Simulation summary

Pnma YScO3(110) on R-3 MgPdF6(01-12) by r2SCAN+rVV10 with HSE06 band edges → valence band offset ΔE_v (positive if lower in the substrate) 2.46 eV, conduction band offset ΔE_c (positive if lower in the substrate) 4.53 eV
tetragonal CdZnTe2(100) [zincblende (110)] on tetragonal InGaSb2(112) [zincblende (110)], coincidence cell 3 by r2SCAN+rVV10 with dielectric-dependent hybrid r2SCAN band edges (remark: not checked against measurements) → valence band offset ΔE_v (positive if lower in the substrate) -0.91 eV, conduction band offset ΔE_c (positive if lower in the substrate) 0.84 eV
tetragonal SnO(001) on cubic PbS(100) by r2SCAN+rVV10 with HSE06 band edges → valence band offset ΔE_v (positive if lower in the substrate) -0.05 eV
rhombohedral Ba3As2O8(0001) on cubic InP(110) by r2SCAN+rVV10 with HSE06 band edges → valence band offset ΔE_v (positive if lower in the substrate) -2.22 eV, conduction band offset ΔE_c (positive if lower in the substrate) 2.67 eV
tetragonal Ba2HfS4(110) on trigonal SrMg2As2(10-11) by r2SCAN+rVV10 with HSE06 band edges → valence band offset ΔE_v (positive if lower in the substrate) -1.37 eV, conduction band offset ΔE_c (positive if lower in the substrate) -1.60 eV
rock-salt MgO(100) on β-YSF(10-10) by r2SCAN+rVV10 with HSE06 band edges → valence band offset ΔE_v (positive if lower in the substrate) 0.17 eV, conduction band offset ΔE_c (positive if lower in the substrate) 3.33 eV
F-43m ZnS(110) on R-3c LaAlO3(10-14) by r2SCAN+rVV10 with HSE06 band edges → valence band offset ΔE_v (positive if lower in the substrate) 1.94 eV, conduction band offset ΔE_c (positive if lower in the substrate) 0.10 eV
wurtz-stannite Cu2HgSiSe4(110) on triclinic HfZrO4(101) [baddeleyite (-101)] by r2SCAN+rVV10 with HSE06 band edges → valence band offset ΔE_v (positive if lower in the substrate) 2.17 eV, conduction band offset ΔE_c (positive if lower in the substrate) -2.16 eV
tetragonal ScVO4(101) on tetragonal InGaP2(112) [zincblende (110)] by r2SCAN+rVV10 with HSE06 band edges → valence band offset ΔE_v (positive if lower in the substrate) -3.08 eV, conduction band offset ΔE_c (positive if lower in the substrate) -0.72 eV
I-42d ZnGeAs2(110) on P-4m2 AlInP2(112) [zincblende (110)], fit 2 by r2SCAN+rVV10 (remark: not checked against measurements) → valence band offset ΔE_v (positive if lower in the substrate) 0.72 eV, conduction band offset ΔE_c (positive if lower in the substrate) -0.48 eV
cubic AlAs(110) on tetragonal InGaP2(100) [zincblende (110)], coincidence cell 2 by r2SCAN+rVV10 (remark: not checked against measurements) → valence band offset ΔE_v (positive if lower in the substrate) -0.21 eV, conduction band offset ΔE_c (positive if lower in the substrate) 0.08 eV
tetragonal AgAlSe2(101) on chalcopyrite MgGeAs2(101), coincidence cell 2 by r2SCAN+rVV10 with dielectric-dependent hybrid r2SCAN band edges (remark: this method missed its lab check) → valence band offset ΔE_v (positive if lower in the substrate) -1.00 eV, conduction band offset ΔE_c (positive if lower in the substrate) 0.10 eV
cubic AlP(110) on tetragonal ZnSnP2(110) by HSE06 (remark: not checked against measurements) → valence band offset ΔE_v (positive if lower in the substrate) -0.81 eV, conduction band offset ΔE_c (positive if lower in the substrate) -0.27 eV
tetragonal Si3Ge(112) [diamond structure (110)] on tetragonal InGaP2(112) [zincblende (110)] by r2SCAN+rVV10 with HSE06 band edges (remark: not checked against measurements) → valence band offset ΔE_v (positive if lower in the substrate) 0.37 eV, conduction band offset ΔE_c (positive if lower in the substrate) -0.58 eV
trigonal Tm2O2S(0001) on zircon-type YVO4(100) by r2SCAN+rVV10 with HSE06 band edges (remark: 4f levels left out) → valence band offset ΔE_v (positive if lower in the substrate) 2.31 eV, conduction band offset ΔE_c (positive if lower in the substrate) 1.99 eV
tetragonal InGaAs2(112) [zincblende (110)] on cubic Ge(110), coincidence cell 3 by r2SCAN+rVV10 with HSE06 band edges (remark: not checked against measurements) → valence band offset ΔE_v (positive if lower in the substrate) -0.45 eV, conduction band offset ΔE_c (positive if lower in the substrate) -0.56 eV
P-4m2 AlGaAs2(100) [zincblende (110)] on C2 BaTi2O5(10-1) by r2SCAN+rVV10 with HSE06 band edges → valence band offset ΔE_v (positive if lower in the substrate) 2.98 eV, conduction band offset ΔE_c (positive if lower in the substrate) 1.16 eV
P21/c As2Se3(010) on F-43m HoNiSb(110) by r2SCAN+rVV10 with HSE06 band edges (remark: 4f levels left out) → valence band offset ΔE_v (positive if lower in the substrate) -0.90 eV, conduction band offset ΔE_c (positive if lower in the substrate) 0.65 eV
cubic Si(100) on trigonal Sm2O2S(01-11) by r2SCAN+rVV10 with HSE06 band edges (remark: 4f levels left out) → valence band offset ΔE_v (positive if lower in the substrate) 2.29 eV, conduction band offset ΔE_c (positive if lower in the substrate) -0.53 eV
P63/mmc InGaO3(0001) on Immm CsS(011) by r2SCAN+rVV10 with HSE06 band edges → valence band offset ΔE_v (positive if lower in the substrate) -2.66 eV, conduction band offset ΔE_c (positive if lower in the substrate) -2.07 eV
cubic MnS(100) on orthorhombic Si2CN4(100) by r2SCAN+rVV10 with HSE06 band edges → valence band offset ΔE_v (positive if lower in the substrate) 1.05 eV, conduction band offset ΔE_c (positive if lower in the substrate) -1.90 eV
P-3m1 SrMg2Sb2(10-11) on Pmc21 ScAlN2(100) [wurtzite (11-20)] by r2SCAN+rVV10 with HSE06 band edges → valence band offset ΔE_v (positive if lower in the substrate) 0.66 eV, conduction band offset ΔE_c (positive if lower in the substrate) -2.26 eV
I-42d AgInS2(110) on P-4m2 InGaP2(100) [zincblende (110)] by HSE06 (remark: not checked against measurements) → valence band offset ΔE_v (positive if lower in the substrate) -0.53 eV, conduction band offset ΔE_c (positive if lower in the substrate) -0.87 eV
cubic AlAs(110) on tetragonal ZnGeAs2(110) by r2SCAN+rVV10 with dielectric-dependent hybrid r2SCAN band edges (remark: not checked against measurements) → valence band offset ΔE_v (positive if lower in the substrate) -0.76 eV, conduction band offset ΔE_c (positive if lower in the substrate) 0.51 eV
orthorhombic SrBi2Ta2O9(100) on tetragonal AlInP2(001) [zincblende (100)] by r2SCAN+rVV10 with HSE06 band edges → valence band offset ΔE_v (positive if lower in the substrate) -2.25 eV, conduction band offset ΔE_c (positive if lower in the substrate) -0.70 eV
Pnma CaTiO3(001) on F-43m GaAs(110) by r2SCAN+rVV10 with HSE06 band edges → valence band offset ΔE_v (positive if lower in the substrate) -3.66 eV, conduction band offset ΔE_c (positive if lower in the substrate) -1.04 eV
orthorhombic V2MoO8(010) on cubic GaP(110) by r2SCAN+rVV10 with HSE06 band edges → valence band offset ΔE_v (positive if lower in the substrate) -0.89 eV, conduction band offset ΔE_c (positive if lower in the substrate) -1.15 eV
tetragonal Ga2AsP(100) [zincblende (110)] on cubic Ge(110) by r2SCAN+rVV10 (remark: not checked against measurements) → valence band offset ΔE_v (positive if lower in the substrate) -0.71 eV, conduction band offset ΔE_c (positive if lower in the substrate) 0.32 eV
C2/c YNbO4(22-1) on Pmn21 Cu2CdSiS4(010) by r2SCAN+rVV10 with HSE06 band edges → valence band offset ΔE_v (positive if lower in the substrate) -2.43 eV, conduction band offset ΔE_c (positive if lower in the substrate) 0.39 eV
zinc-blende ZnTe(100) on trigonal SrMg2As2(10-11) by r2SCAN+rVV10 with HSE06 band edges → valence band offset ΔE_v (positive if lower in the substrate) 0.06 eV, conduction band offset ΔE_c (positive if lower in the substrate) 0.24 eV
Pnma NdRhO3(100) on R-3m RbYS2(10-11) by r2SCAN+rVV10 with HSE06 band edges (remark: 4f levels left out) → valence band offset ΔE_v (positive if lower in the substrate) 0.47 eV, conduction band offset ΔE_c (positive if lower in the substrate) -0.49 eV
cubic Ge(110) on tetragonal ZnSnP2(110) by r2SCAN+rVV10 with HSE06 band edges (remark: not checked against measurements) → valence band offset ΔE_v (positive if lower in the substrate) 0.91 eV, conduction band offset ΔE_c (positive if lower in the substrate) -0.14 eV